compound & space group & theory & remark & result \\
\hline
Ca2MnSi2O7 & P-421m & DFT-HSE06 & - & largest atom-resolved magnetic moment 4.06 Bohr magnetons; magnetization 0.00 T; min(E_non-FM) − EFM -2 meV per magnetic atom \\
Co3H & No. 194 & DFT-r2SCAN & - & largest atom-resolved magnetic moment 2.00 Bohr magnetons; magnetization 1.74 T; absolute spin polarisation at the Fermi level 59 %; min(E_non-FM) − EFM 147 meV per magnetic atom \\
BaSm2FeS5 & I4/mcm & DFT-r2SCAN & 4f moments left out; the magnetic order is undecided & largest atom-resolved magnetic moment 3.23 Bohr magnetons; magnetization 0.23 T; absolute spin polarisation at the Fermi level 100 %; min(E_non-FM) − EFM -2 meV per magnetic atom \\
NdLu2Ni9 & R-3m & DFT-r2SCAN & 4f moments left out & largest atom-resolved magnetic moment 0.34 Bohr magnetons; magnetization 0.14 T; absolute spin polarisation at the Fermi level 48 %; min(E_non-FM) − EFM 11 meV per magnetic atom \\